Simulation summary

Formula & Space group & Method & Remark & Formation energy [eV per atom] & experiment \\
\hline
BiAsSe & Pnma & r2SCAN meta-GGA & - & -0.18 & - \\
Al2Pt2Ba & No. 129 & HSE06 hybrid DFT & doubtful: it includes the strain energy of another functional's geometry & -0.98 & - \\
BiSr2F2 & No. 139 & r2SCAN meta-GGA & - & -2.96 & - \\
LuHCl & No. 166 & HSE06+D3(BJ) & doubtful: it includes the strain energy of another functional's geometry & -1.58 & - \\
corundum-type In2O3 & R-3c & AM05 & doubtful: it includes the strain energy of another functional's geometry & -1.56 & formation enthalpy = -925.92 kJ/mol (α, 298 K) \\
BiNiLa & No. 216 & DFT (PBEsol) & - & -0.71 & - \\
USeTe & Pnma & vdW-DF2 & doubtful: it includes the strain energy of another functional's geometry & -0.96 & - \\
SnSrS2 & No. 8 & r2SCAN meta-GGA & - & -1.46 & - \\